Task: estimate the DFT (PBE) result for a neutral Ba interstitial in BaSr3 (Fm-3m) (32-atom cell).
Answer: DOS within ~0.4 eV of EF 1.425 states/eV per atom

Task: estimate the AM05 result for the (001) surface of Th2S3-type Ti2O3 (Pnma) (8.2 Å film) (remark: doubtful: it includes the strain energy of another functional's geometry).
Answer: specific surface energy 2.04 J/m²

Task: estimate the PBE0@PBE result for a (110) slab of InAs (thickness ≈ 9 Å).
Answer: computed lowest direct bandgap 2.068 eV

Task: estimate the DFT-LDA result for Sn replacing Bi (SnBi) (site 2 of 3) in a sheet of Bi3SbS6 (substituted fraction x = 1/6) (remark: doubtful: the moment doesn't fit the electron count, so bands are partly filled on this k-mesh).
Answer: cell spin magnetic moment 0.778 Bohr magnetons and maximum local spin moment 0.188 Bohr magnetons

Task: estimate the r2SCAN meta-GGA result for RbAgF3 (Pm-3m).
Answer: DOS within ~0.4 eV of EF 0.279 states/eV per atom

Task: estimate the PBE+D3(BJ) result for HfTe2 (P-3m1) (under -2% of biaxial strain in the (0001) plane).
Answer: a 3.811 Å and length of lattice vector c 6.645 Å
In the lab, unstrained HfTe2 (octahedral, P-3m1) shows a = 3.949, c = 6.651 Å (metal-rich sample).

Task: estimate the PBE+D3(BJ) result for a freestanding sheet of BiSb3Se3Te3 (Cm) (2 layers thick).
Answer: mean NN distance 2.872 Å, vertical height h between the lowest and highest atoms 17.23 Å and average layer spacing d_avg 9.813 Å

Q: What does DFT (PBE) give for Hf4PtCd (C2/m)?
A: The a is 11.95 Å, the unit-cell edge length b is 3.288 Å, the length of lattice vector c is 6.564 Å, the density is 13.65 g/cm³, the mean NN distance is 2.948 Å and the β (conventional cell) is 105.4 degrees.